Calculated properties

TASK run on interstitial O near the interface of HfO2/SiO2 on Si(110), 0.4 Å into the Si from interface 1, the upper (110) face of Si against SiO2, bonded to 2 Si at charge 0, bonded to 2 Si at charge -2 (remark: one site in one model; one charge is only metastable; its depth differs with its charge; the same calculation in HSE06 missed its lab check) finished: transition level above valence band of Si (0/-2) = 1.80 eV
RPBE run on a single Co adatom on Ti(0001) under 1.5% of biaxial tension (remark: not checked against measurements; the adatom is metastable, as it's lower once it enters or rearranges the surface; functionals disagree on its spin) finished: hopping diffusion barrier in the easiest direction = 0.217 eV, barrier for exchange with a surface atom = 1.170 eV
DFT (LDA) run on tetragonal (P42/nmc) Hf0.75Zr0.25O2 with Y on 12.5% of the cation sites and compensating vacancies on 3.12% of the O sites, stress-free, one quasi-random Hf21Zr7Y4O62 cell (remark: the same calculation in r2SCAN+rVV10 missed its lab check) finished: energy relative to the polar Pca21 phase = -22.7 meV per formula unit
DFT-HSE06 run on a-HfO2-coated a-Al2O3, O atom (bonded to 1 H at 1.01 Å, 1 Al at 1.84 Å and 1 Hf at 2.09 Å; bonded to the added H; 0.4 Å into the amorphous HfO2 from the interface) at interstitial H (charge +1; 0.6 Å into the amorphous HfO2 from the interface) in a stack (remark: one small model of the interface; includes a wider rearrangement of the stack) finished: intrinsic-atomic-orbital (IAO) charge of O (ground state) = -0.78 e
PBE0-D3(BJ)/SMD//B3LYP-D4 run on acid hydrolysis of the Si-O bond in the silicon oxynitride cluster model Si(OH)3-OSi(NH2)3 by aqueous H3O⁺, 3 further explicit waters, etchant at 1 mol/L, associative path (remark: this method missed its lab check) finished: Gibbs energy barrier at 25 °C (largest rise from the reactants or any minimum reached first) = 103.9 kJ/mol, log10 of the Eyring rate per bond in s⁻¹ (25 °C, 1 mol/L of etchant) = -5.4
r2SCAN+rVV10 run on initially bare ZrN (100) (7.2 nm⁻² N → O), 0.84 nm² cell finished: mean Bader charge before the modification (surface Zr bonded to 1 O of the added atoms) = 1.91 e, mean Bader charge after the modification (surface Zr bonded to 1 O of the added atoms) = 1.72 e, mean length of the intact back bonds to N before the modification (surface Zr bonded to 1 O of the added atoms) = 2.288 Å, mean length of the intact back bonds to N after the modification (surface Zr bonded to 1 O of the added atoms) = 2.281 Å
LAK on r2SCAN geometries run on a-In-Zn-O (cation ratio In:Zn = 2:1), In atom (bonded to 5 O; 3.77 Å from the defect) at an O vacancy (charge +2; the missing O was bonded to 2 In and 2 Zn; nearest metals Zn at 2.0 Å, In at 2.2 Å, Zn at 2.3 Å, In at 2.4 Å and In at 3.6 Å) (remark: such values missed their lab check, which had only other elements; a learned potential made the glass; includes a lasting rearrangement of the glass) finished: quadrupole coupling C_Q of ¹¹⁵In = 183 MHz
RPBE//rev-vdW-DF2 run on Ni(CH3N(CH3)CH2CHN(CH3)CH3)Cl2 adsorbed on Ni/Si-terminated NiSi(010) (axes b < a < c) (remark: the same calculation in rev-vdW-DF2 missed its lab check; some starts fell apart, so it may be short-lived; may include a sideways shift of the top layer, which this method favours) finished: formation energy (against Ni(s), CH4(g), NH3(g), HCl(g) and H2(g)) = 6.60 eV
PBEsol on HSE06 geometries run on beta-Si3N4, (Hf_Si–Mg_Si) defect complex, charge -1, spin 1/2, about Cs symmetry, nucleus: Si with 4 N at 1.73 to 1.75 Å, 3.23 Å from the atom with the most spin, mean of 2 alike (remark: the isotropic part lacks core polarization) finished: isotropic ²⁹Si hyperfine coupling a = 3.62 MHz, axial ²⁹Si hyperfine coupling b (A∥ = a + 2b) = -0.44 MHz
r2SCAN+rVV10//rev-vdW-DF2 run on reaction Rh(EtCp)(cod)* → Rh(cyclo[C(CHCH3)CHCHCHCH])(cod)* + H* on Rh(211) precovered with 7.9 O per nm², 1.78 nm² cell, cod: 1,5-cyclooctadiene (remark: the same calculation in rev-vdW-DF2 missed its lab check on clean surfaces' barriers; the barrier may be too high, as the path starts above the reactants' lowest state; the surface itself rearranges; the layer rearranges into a higher form than its reference, and a lower one may exist; the slab's lower magnetic state isn't used; it binds differently on the clean surface) finished: energy of the transition state less that on the clean surface, both relative to the gas = 2.88 eV
harmonic transition-state theory on RPBE//rev-vdW-DF2 run on reaction AlH(CH3)2* → Al(CH3)2* + H* on Al/Ni-terminated NiAl(110) precovered with 3.7 (Cp) per nm², 1.64 nm² cell (remark: an adsorbed state may be short-lived; the layer rearranges into a higher form than its reference, and a lower one may exist) finished: log10 of the backward rate constant in s⁻¹ (300 °C, per site at unit coverages) = 12.3
G0W0@ωB97X-D3(BJ)//ωB97X-D3(BJ) run on gaseous V(NtBu)H3, name: (tert-butylimido)trihydridovanadium (remark: not checked against measurements) finished: binding energy of occupied level 7 (counted from the highest, with levels of like energy grouped) = 14.2 eV, binding energy of occupied level 8 (counted from the highest, with levels of like energy grouped) = 15.6 eV, binding energy of occupied level 9 (counted from the highest, with levels of like energy grouped) = 15.8 eV, binding energy of occupied level 10 (counted from the highest, with levels of like energy grouped) = 18.0 eV, binding energy of occupied level 11 (counted from the highest, with levels of like energy grouped) = 22.7 eV, binding energy of occupied level 12 (counted from the highest, with levels of like energy grouped) = 23.3 eV
HSE06 (partly with r2SCAN force constants) + T-matrix and Boltzmann transport run on β-SiC, Cu_C center, charge +2, 1 unpaired electron, no free-carrier scattering, 1e20 defects/cm³, 300 K, relaxation-time approximation (remark: the same calculation in r2SCAN missed its lab check on dopants that give free carriers; the defect's scattering is probably a little low; leaves out scattering by the defect's spin or reorientation; may not be converged in the phonon mesh; rough, as its electronic state depends on the k-points) finished: phonon frequency (below which 50% of the heat is carried) = 3.0 THz, phonon mean free path (below which 50% of the heat is carried) = 280 nm
LAK on r2SCAN geometries run on Ga2O3 in the amorphous state, H atom (of a hydroxyl; nearest O at 0.979 and 2.00 Å; its O has Ga at 1.82 Å (which has 4 O), Ga at 2.04 Å (4 O)) at interstitial H (charge -1; as a hydroxyl; nearest metals Ga at 2.4 Å, Ga at 2.6 Å, Ga at 3.0 Å, Ga at 3.4 Å and Ga at 3.4 Å) (remark: such values missed their lab check, which had only other elements; a learned potential made the glass; metals trap two of the electrons; includes a lasting rearrangement of the glass) finished: quadrupole coupling C_Q of ²H = 0.254 MHz, field-gradient asymmetry η = 0.07
ωB97M-V/SMD//B3LYP-D4 run on aqueous cleavage of the Ge-Ge bond of GeH3-GeH3 (a cluster model of germanium) by water (helped by NH3), 3 further explicit waters, etchant at 1 mol/L, direct path with no adduct (remark: this method missed its lab check) finished: electronic energy of the reactant complex relative to the separated reactants = -23.9 kJ/mol, electronic energy of the first transition state relative to the separated reactants (Ge-O forms, Ge-Ge breaks and H transfer) = 69.4 kJ/mol, electronic energy of the intermediate relative to the separated reactants (with the bond broken and a new group on the center) = 57.7 kJ/mol, electronic energy of the second transition state relative to the separated reactants (H transfer) = 96.1 kJ/mol, electronic energy of the product complex relative to the separated reactants = -0.8 kJ/mol
HSE06 on r2SCAN+rVV10 geometries run on ZrSSe(Se-Zr-S)/PtSe2 in AbC AbC stacking, ZrSSe on top and its atoms listed from the bottom, sites lettered from the bottom, anions in capitals, strained to a common lattice (remark: not checked against measurements) finished: calculated band gap = 0.98 eV
DFT-PBEsol run on antipolar orthorhombic (Pbca) HfO2 doped with 6.25 cat.% Nd, charge-compensated by oxygen vacancies on 1.56% of the O sites, clamped to the polar phase's (001) plane at 0% biaxial strain, in its own lowest orientation, one quasi-random Hf30Nd2O63 cell (remark: not checked against measurements) finished: shortest edge of the pseudocubic cell = 5.041 Å, middle edge of the pseudocubic cell = 5.076 Å, longest edge of the pseudocubic cell = 5.254 Å
r2SCAN+rVV10 run on pristine copper (111) substrate, surface Cu atom (bonded to 9 Cu, and to Cl and Al of the adsorbate; 0.1 Å above the adsorbate-free surface's top heavy atom) beside the adsorbed product of the step AlCl3 → AlCl2* + Cl*, coverage 1.14 per nm² (remark: the product may have lower forms) finished: shortest bond length Cu-Cu = 2.50 Å, longest bond length Cu-Cu = 2.57 Å, bond length Cu-Cl (to the adsorbate) = 2.59 Å, bond length Cu-Al (to the adsorbate) = 2.86 Å
DFT-r2SCAN run on Ag impurity at the hcp-Ru Σ13(31-40)[0001] STGB, one solute atom per 0.83 nm² (remark: not checked against measurements; the host has moments that may be an artifact) finished: free-surface segregation energy from a substitutional site in bulk Ru (negative if bound) (solute left where the cleavage finds it) = -2.10 eV
RPBE run on 2H-WSe2 (space group P63/mmc), N on Se's site next to P on Se's site, 2H polytype, at the measured lattice, charge 0, C1 symmetry, local vibrational mode: the highest of 7 finished: harmonic wavenumber = 592 cm-1
HSE06 on r2SCAN geometries run on amorphous In-Ga-Zn oxide (In:Ga:Zn = 1:2:1), In atom (bonded to 6 O; 2.64 Å from the defect) at an O vacancy holding two H (charge +2; as one H on metal and a hydroxyl; the missing O was bonded to 1 In, 1 Ga and 1 Zn; nearest metals Zn at 1.9 Å, Ga at 2.1 Å, In at 2.9 Å, Ga at 3.3 Å and Ga at 3.3 Å) (remark: such values missed their lab check, which had only other elements; a learned potential made the glass) finished: quadrupole coupling C_Q of ¹¹⁵In = 215 MHz
ωB97M-V/SMD//B3LYP-D4 run on Si–N bond scission by NH4⁺/HF2⁻ in water for the Si(NHSiH3)(OH)2-NHSiH3 cluster model of silicon nitride, 3 further explicit waters, etchant at 1 mol/L, its parts already together, associative path (remark: this method missed its lab check; the change with temperature is unreliable; ωB97M-V's Si-N barriers are far below those from measured etch rates) finished: Gibbs energy barrier at 80 °C (largest rise from the reactants or any minimum reached first) = 60.5 kJ/mol, log10 of the Eyring rate per bond in s⁻¹ (80 °C, 1 mol/L of preassociated etchant) = 3.9
DD-PBE0 on HSE06 geometries run on wurtzite AlN (space group P6_3mc, #186), (Y_Al–v_Al) defect complex, charge -2, spin 1/2, about Cs symmetry, nucleus: Al with 4 N at 1.86 to 1.92 Å, 1.86 Å from the atom with the most spin, mean of 2 alike (remark: the isotropic part lacks core polarization) finished: isotropic ²⁷Al hyperfine coupling a = -28.1 MHz, axial ²⁷Al hyperfine coupling b (A∥ = a + 2b) = 0.86 MHz
DFT-r2SCAN run on amorphous In-Ga oxide (In:Ga = 1:1), O atom (bonded to 1 In and 2 Ga; 2.50 Å from the defect) at an O vacancy holding one H (charge -1; as H on metal; the missing O was bonded to 2 In and 1 Ga; nearest metals Ga at 1.5 Å, In at 1.8 Å, In at 2.3 Å, Ga at 3.0 Å and Ga at 3.3 Å) (remark: such values missed their lab check; a learned potential made the glass; it may ionize in a larger cell; metals trap two of the electrons, and in HSE06 such forms are almost never as stable as charge +1) finished: quadrupole coupling C_Q of ¹⁷O = 5.29 MHz, field-gradient asymmetry η = 0.12